Relaxed structures from a DFT study of these cases:
- C on O's site with added H near the interface of amorphous Al2O3 on amorphous InGaZn4O7
- C on O's site near the interface of amorphous Al2O3 on amorphous InGaZn4O7

They can include metastable forms and reference structures, such as a clean host or a free molecule. Learned potentials proposed many of the starting structures, and made any amorphous part.

A periodic cell (Al52Ga11In11O155Zn44), relaxed in r2SCAN:
273
Lattice="11 0 0 0 11 0 0 0 25.5228" pbc="T T T"
Zn 3.567 4.357 0.088
Zn 0.606 1.314 0.166
O 5.511 3.837 0.159
O 8.619 7.726 0.215
Al 10.725 4.552 0.342
Zn 2.276 6.957 0.367
Zn 5.093 8.624 0.402
Ga 6.677 0.443 0.521
Zn 10.538 7.883 0.584
O 7.052 9.684 0.591
In 7.557 5.788 0.693
O 3.199 8.832 0.794
Zn 8.656 2.22 1.399
O 2.934 5.576 1.434
O 5.931 7.2 1.427
O 3.965 1.781 1.661
O 10.468 1.498 1.769
O 7.769 3.864 1.974
O 6.903 1.296 2.11
O 10.841 4.404 2.119
In 5.727 3.122 2.244
O 0.793 7.599 2.202
In 7.7 8.388 2.181
Zn 4.402 6.508 2.397
O 8.417 6.457 2.536
Zn 1.271 5.701 2.581
Zn 2.333 8.847 2.62
Zn 10.67 10.838 2.743
O 9.512 9.316 2.9
Ga 3.066 0.897 3.019
O 1.66 10.64 3.007
Zn 0.319 2.701 3.176
O 4.78 4.777 3.181
In 8.929 4.676 3.546
O 3.727 7.892 3.645
O 6.914 9.648 3.634
O 2.16 2.356 3.76
Zn 10.466 7.759 3.767
Zn 6.322 0.635 3.882
O 4.377 10.921 3.857
O 5.538 2.461 4.305
O 1.881 5.45 4.42
Zn 5.215 8.998 4.385
In 3.333 3.843 4.598
Zn 5.756 5.628 4.614
Ga 8.616 10.001 4.599
O 10.171 3.245 4.68
O 10.276 0.115 4.753
O 9.885 6.135 4.812
O 7.498 4.849 5.142
Zn 2.503 7.266 5.108
O 0.867 8.412 5.058
Zn 1.087 10.359 5.068
O 6.377 7.309 5.23
O 7.693 0.438 5.402
O 8.951 8.437 5.508
Zn 4.217 0.472 5.715
In 0.273 4.84 5.725
Ga 8.145 6.684 5.732
Zn 9.434 1.581 5.913
O 4.619 4.664 5.931
In 6.425 3.196 6.138
O 2.417 0.082 6.258
O 5.084 9.706 6.337
O 1.699 3.513 6.552
O 3.306 7.537 6.814
Zn 5.308 7.838 6.807
O 5.282 1.478 6.924
In 10.678 8.24 6.874
Zn 1.559 1.579 7.032
Zn 6.6 10.942 6.985
O 8.256 2.593 7.179
O 0.386 6.221 7.356
Zn 3.2 9.497 7.538
O 10.739 1.24 7.589
O 8.46 6.49 7.553
Zn 4.448 5.29 7.752
O 1.284 9.159 7.984
O 5.756 3.861 8.164
Zn 2.045 7.051 8.241
O 5.601 6.736 8.286
Ga 1.755 3.881 8.4
Zn 4.45 2.325 8.473
Zn 9.797 2.587 8.65
Zn 9.911 5.62 8.712
O 7.201 10.303 8.653
Zn 0.26 10.658 8.654
O 2.523 2.204 8.791
O 2.854 5.235 8.825
In 8.624 8.545 8.805
Zn 7.2 2.857 8.905
Zn 7.126 5.794 8.934
O 0.107 4.007 9.23
O 4.217 9.39 9.369
O 8.373 4.469 9.556
O 9.627 10.248 9.803
O 5.622 1.711 9.93
Zn 5.38 7.859 9.887
Ga 8.063 0.221 10.057
O 8.552 2 10.114
O 2.192 7.442 10.134
O 10.08 6.998 10.158
O 7.368 7.535 10.213
Zn 5.347 10.747 10.257
O 1.358 10.953 10.334
Zn 3.16 5.495 10.836
In 2.106 1.809 10.973
In 2.688 9.314 10.967
O 3.494 3.486 11.11
O 4.644 6.638 11.138
Ga 0.647 7.155 11.057
Ga 8.223 3.677 11.348
Zn 0.002 4.322 11.283
Zn 10.783 10.37 11.329
Ga 5.19 2.813 11.354
O 6.955 10.642 11.378
O 6.441 4.132 11.512
O 0.143 2.447 11.627
Zn 8.632 7.045 11.609
O 3.849 10.981 11.568
O 0.613 8.743 11.925
O 9.289 5.096 12.015
O 1.286 5.633 12.008
Zn 5.781 5.831 12.3
Ga 10.118 1.644 12.949
O 8.452 2.45 12.852
Zn 7.886 10.015 12.862
O 9.722 10.832 12.852
Al 3.937 0.831 13.09
O 2.414 1.608 13.062
O 5.291 1.982 13.071
O 2.982 8.457 13.219
O 8.581 8.248 13.273
Zn 10.614 8.841 13.624
O 3.063 7.052 13.694
Zn 9.729 5.485 13.863
Al 1.645 5.787 13.874
O 5.739 5.795 14.12
Ga 7.266 2.049 14.227
Zn 1.573 2.879 14.169
Zn 4.783 3.816 14.154
O 2.906 4.47 14.193
O 0.286 7.088 14.324
O 0.246 4.481 14.371
O 4.002 10.687 14.404
O 7.099 0.057 14.523
O 10.955 1.758 14.541
O 0.992 10.001 14.514
O 6.618 3.617 14.744
O 8.273 6.128 14.742
O 6.004 8.657 14.674
Al 2.651 9.496 14.662
Zn 4.637 7.181 14.963
Al 7.624 7.788 14.951
Al 5.557 10.27 15.085
Al 0.397 0.359 15.462
Al 6.927 5.217 15.474
O 8.14 1.745 15.924
O 4.252 2.938 15.919
O 8.52 8.959 15.999
Al 3.093 4.388 16.118
O 1.653 5.713 16.089
Al 0.472 6.974 16.072
Al 8.243 10.979 16.073
Al 0.249 4.376 16.203
O 4.224 5.805 16.247
O 3.113 8.745 16.162
O 1.651 3.241 16.255
O 6.688 6.916 16.366
O 9.99 10.849 16.37
O 5.427 0.081 16.701
O 1.528 0.55 16.709
O 10.253 5.959 16.773
O 7.722 4.421 16.957
O 0.483 8.455 17.008
Al 4.945 1.874 17.076
Al 9.905 9.247 17.075
O 10.113 3.483 17.253
Al 8.247 2.736 17.355
Al 1.918 2.011 17.477
Al 2.176 8.807 17.638
Al 8.991 5.314 17.776
O 7.784 10.822 17.835
Al 3.72 6.126 17.853
Al 6.565 7.223 18.045
O 3.527 1.562 18.091
O 6.314 2.433 18.116
O 3.183 4.485 18.076
Al 6.15 10.429 18.21
O 2.598 7.295 18.513
O 5.199 6.382 18.746
O 7.987 6.516 18.726
O 9.097 1.857 18.784
O 5.961 8.775 18.835
O 9.632 9.415 18.794
O 2.36 10.058 18.849
O 1.265 2.778 18.955
Al 10.429 3.072 19.083
Al 9.065 0.133 19.235
Al 3.442 0.369 19.358
O 9.344 4.514 19.352
O 5.209 0.147 19.524
Al 5.899 3.038 19.712
Al 2.603 4.016 19.668
O 1.225 5.284 19.994
Al 10.122 8.429 20.138
O 4.109 3.025 20.215
O 6.614 4.592 20.215
O 0.849 8.391 20.18
O 10.78 0.248 20.3
Al 8.299 5.562 20.305
Al 2.089 6.977 20.279
Al 5.334 5.776 20.372
Al 1.268 10.128 20.437
Al 5.12 8.575 20.52
O 9.537 6.898 20.601
O 7.886 10.837 20.57
O 3.641 5.513 20.682
O 2.528 0.369 20.86
O 10.658 3.007 20.939
O 3.407 8.274 20.938
Al 6.26 0.314 21.072
O 6.133 2.064 21.184
O 5.995 7.163 21.23
Al 0.563 4.45 21.398
Al 10.852 1.43 21.689
O 9.593 9.147 21.677
O 5.437 9.854 21.675
Al 4.515 2.562 21.903
O 2.17 3.808 21.98
O 8.359 5.58 22.139
O 1.867 6.627 22.112
Al 8.546 10.474 22.248
Al 9.096 7.297 22.278
O 1.012 10.048 22.427
O 9.326 1.139 22.542
Al 3.298 5.302 22.519
Al 2.43 0.29 22.643
Al 3.031 8.029 22.724
O 4.113 1.072 22.753
O 4.784 4.069 22.818
O 6.915 0.289 22.946
O 1.171 1.608 22.937
O 10.793 4.845 22.953
O 4.271 6.791 23.128
Al 6.036 7.233 23.146
O 7.697 7.95 23.074
O 10.495 7.494 23.348
O 7.592 3.365 23.426
Al 8.991 4.575 23.394
Al 5.125 10.454 23.407
Al 7.96 1.649 23.548
Al 10.698 9.288 23.463
O 3.336 9.786 23.463
Al 1.7 3.251 23.734
Al 0.862 6.349 23.679
O 9.049 9.953 23.93
Al 6.079 4.207 24.04
O 2.309 5.065 24.074
O 5.782 8.833 24.129
O 2.002 7.836 24.21
O 6.554 5.872 24.259
Al 7.802 8.875 24.621
O 3.1 2.723 24.695
Al 2.162 9.534 24.999
O 5.098 0.354 25.067
O 0.451 3.15 25.068
O 9.115 4.725 25.147
O 0.359 9.491 25.165
O 8.04 1.408 25.256
O 2.225 0.313 25.353
Al 3.676 1.323 25.511
O 0.398 6.131 25.458

A periodic cell (Al52Ga11In11O155Zn44), relaxed in r2SCAN:
273
Lattice="11 0 0 0 11 0 0 0 25.5228" pbc="T T T"
Zn 3.587 4.307 0.092
Zn 0.623 1.294 0.153
O 5.539 3.834 0.152
O 8.638 7.695 0.204
Al 10.74 4.537 0.335
Zn 2.367 6.885 0.287
Zn 5.114 8.608 0.388
Ga 6.697 0.42 0.497
Zn 10.569 7.867 0.589
O 7.066 9.66 0.577
In 7.559 5.763 0.685
O 3.214 8.786 0.767
Zn 8.667 2.221 1.372
O 2.966 5.549 1.433
O 5.949 7.184 1.411
O 3.981 1.802 1.638
O 10.485 1.516 1.752
O 7.786 3.848 1.992
O 6.915 1.284 2.081
O 10.862 4.41 2.113
In 5.744 3.111 2.245
O 0.792 7.618 2.238
In 7.739 8.374 2.166
Zn 4.435 6.484 2.396
Zn 1.283 5.725 2.55
O 8.396 6.435 2.537
Zn 2.365 8.845 2.585
Zn 10.69 10.844 2.689
O 9.542 9.326 2.883
Ga 3.086 0.915 2.993
O 1.684 10.649 2.968
Zn 0.349 2.716 3.165
O 4.827 4.772 3.21
In 8.942 4.687 3.563
O 3.764 7.889 3.619
O 6.959 9.635 3.625
Zn 6.357 0.607 3.842
O 2.195 2.373 3.763
Zn 10.522 7.82 3.825
O 4.401 10.898 3.781
O 5.56 2.423 4.307
O 1.913 5.493 4.394
Zn 5.27 8.956 4.355
In 3.348 3.882 4.624
Zn 5.839 5.601 4.64
Ga 8.667 10.029 4.58
O 10.307 0.17 4.7
O 10.222 3.285 4.678
O 9.912 6.173 4.811
Zn 1.115 10.441 5.002
Zn 2.554 7.284 5.086
O 0.946 8.482 5.114
O 7.562 4.848 5.204
O 6.438 7.302 5.253
O 7.732 0.465 5.371
O 9.045 8.491 5.509
Zn 4.266 0.471 5.616
In 0.307 4.905 5.71
Ga 8.221 6.749 5.758
Zn 9.466 1.637 5.878
O 4.689 4.645 5.955
In 6.453 3.12 6.138
O 2.447 0.154 6.194
O 5.131 9.657 6.269
O 1.764 3.62 6.518
O 3.344 7.567 6.798
Zn 5.342 7.776 6.824
O 5.318 1.362 6.904
In 10.821 8.36 6.939
Zn 6.646 10.87 6.935
Zn 1.614 1.68 6.969
O 8.31 2.664 7.165
O 0.484 6.282 7.367
Zn 3.311 9.549 7.369
O 10.785 1.341 7.517
O 8.575 6.682 7.587
Zn 4.581 5.161 7.826
O 5.685 3.608 8.168
O 1.534 9.317 8.235
O 5.679 6.665 8.317
Zn 2.177 7.028 8.267
Ga 1.821 4.012 8.375
Zn 4.447 2.094 8.456
Zn 9.861 2.705 8.59
O 7.381 10.347 8.581
Zn 0.314 10.809 8.605
O 2.492 2.313 8.729
Zn 10.062 5.756 8.767
Zn 7.318 3.176 8.929
O 2.987 5.282 8.874
In 8.801 8.637 8.863
Zn 7.314 6.006 9.031
O 4.367 9.405 9.182
O 0.192 4.073 9.256
O 8.536 4.631 9.521
O 9.759 10.365 9.802
Zn 5.439 7.828 9.879
Ga 8.183 0.321 9.975
O 8.599 2.114 10.054
O 10.146 7.123 10.242
O 2.227 7.428 10.176
O 7.458 7.693 10.217
O 1.397 0.193 10.308
O 4.624 1.42 10.255
Zn 5.414 10.62 10.314
In 2.591 9.473 10.396
In 2.151 2.058 10.894
O 6.46 3.881 10.983
Zn 3.295 5.686 11.001
Ga 0.709 7.253 11.205
Ga 5.065 2.848 11.336
O 3.447 3.738 11.299
Zn 0.003 4.445 11.322
O 7.045 10.798 11.289
Ga 8.213 3.757 11.37
O 4.742 6.891 11.364
Zn 10.892 10.537 11.377
Zn 8.606 7.13 11.702
O 0.225 2.603 11.807
O 4.091 10.146 11.847
O 9.248 5.181 12.009
O 0.684 8.9 11.951
O 1.281 5.705 12.099
Zn 4.639 8.297 12.579
Zn 7.915 10.153 12.849
O 9.703 10.985 12.769
O 2.55 1.412 12.855
O 8.388 2.604 12.92
Al 4.018 0.524 12.992
Ga 10.04 1.772 12.998
O 5.254 1.889 13.015
O 2.784 8.203 13.448
O 8.598 8.391 13.371
Zn 10.66 8.827 13.663
Zn 9.604 5.455 13.909
Zn 1.551 2.691 13.981
Al 1.517 5.677 14.022
O 3.019 6.835 13.956
Ga 7.03 2.131 14.141
Zn 4.496 3.495 14.053
O 2.753 4.264 14.192
O 5.626 8.446 14.229
O 6.919 0.159 14.315
O 0.148 6.978 14.257
O 0.076 4.345 14.363
O 10.978 1.686 14.548
O 6.339 3.857 14.488
O 7.943 6.077 14.482
O 4.002 10.601 14.49
O 1.009 9.982 14.669
Al 2.654 9.444 14.774
Al 7.798 7.81 15.073
Al 5.645 10.051 15.103
Zn 4.503 7.229 15.277
Al 0.177 0.28 15.525
Al 6.897 5.146 15.554
O 7.895 1.778 15.865
O 4.192 2.823 15.889
O 1.53 5.655 15.976
Al 0.091 6.932 16.047
O 7.129 9.34 15.987
O 9.637 10.515 15.964
Al 7.925 10.992 16.034
Al 2.981 4.231 16.106
O 9.333 7.847 16.073
Al 0.158 4.172 16.178
O 4.242 5.588 16.177
O 3.244 8.67 16.247
O 1.583 3.083 16.279
O 6.544 6.836 16.275
O 5.405 0.093 16.673
O 10.268 5.622 16.842
O 7.711 4.339 16.909
O 0.581 8.35 17.046
Al 9.978 9.138 17.03
O 0.87 0.491 17.073
Al 4.849 1.783 17.079
O 10.054 3.183 17.241
Al 8.21 2.627 17.378
Al 1.695 1.895 17.565
Al 2.205 8.631 17.681
Al 8.905 5.277 17.798
Al 3.718 5.971 17.81
O 7.778 10.94 17.885
O 3.363 1.424 18.012
O 3.123 4.373 18.041
Al 6.512 7.208 17.984
O 6.214 2.439 18.091
Al 6.165 10.349 18.108
O 2.646 7.146 18.53
O 5.2 6.272 18.672
O 7.909 6.47 18.672
O 9.631 9.423 18.732
O 5.926 8.718 18.805
O 2.398 9.933 18.836
O 8.973 1.861 18.929
O 1.198 2.767 19.029
Al 10.352 3.02 19.113
Al 9.031 0.113 19.244
Al 3.444 0.269 19.314
O 9.304 4.489 19.334
O 5.214 0.087 19.456
Al 5.87 3.003 19.7
Al 2.558 3.952 19.658
O 1.208 5.24 20.014
O 0.835 8.327 20.147
Al 10.105 8.428 20.09
O 4.075 2.967 20.188
O 6.595 4.556 20.22
O 10.783 0.212 20.296
Al 8.258 5.538 20.299
Al 5.319 5.749 20.335
Al 2.088 6.906 20.278
Al 1.27 10.07 20.406
O 9.443 6.919 20.534
Al 5.104 8.556 20.498
O 7.875 10.746 20.581
O 3.637 5.465 20.668
O 2.533 0.312 20.819
O 3.398 8.232 20.924
Al 6.25 0.267 21.014
O 10.599 2.986 20.982
O 6.109 2.013 21.159
O 5.986 7.135 21.189
Al 0.556 4.398 21.411
Al 10.838 1.39 21.684
O 9.62 9.122 21.666
O 5.414 9.832 21.652
Al 4.495 2.521 21.884
O 2.169 3.764 21.988
O 8.39 5.553 22.123
O 1.876 6.585 22.11
Al 9.1 7.281 22.242
Al 8.534 10.422 22.248
O 1.035 9.986 22.399
O 9.316 1.085 22.533
Al 3.305 5.268 22.512
Al 2.432 0.243 22.602
O 4.097 1.039 22.744
Al 3.029 8.003 22.706
O 4.785 4.028 22.803
O 6.903 0.255 22.942
O 1.171 1.557 22.927
O 10.807 4.819 22.967
O 7.698 7.933 23.037
O 4.277 6.765 23.111
Al 6.039 7.21 23.12
O 10.496 7.455 23.321
O 7.599 3.34 23.407
Al 9.002 4.548 23.389
Al 10.707 9.25 23.434
Al 5.134 10.435 23.39
Al 7.954 1.618 23.524
O 3.342 9.758 23.457
Al 1.709 3.213 23.73
Al 0.862 6.32 23.669
O 9.057 9.91 23.922
Al 6.088 4.185 24.017
O 2.329 5.04 24.078
O 5.793 8.806 24.111
O 6.57 5.85 24.228
O 2.003 7.811 24.19
Al 7.81 8.837 24.606
O 3.111 2.688 24.683
Al 2.171 9.507 24.987
O 5.107 0.325 25.06
O 0.466 3.131 25.063
O 9.124 4.697 25.146
O 0.368 9.466 25.141
O 8.055 1.391 25.235
O 2.238 0.278 25.387
Al 3.687 1.292 25.5
O 0.422 6.118 25.461
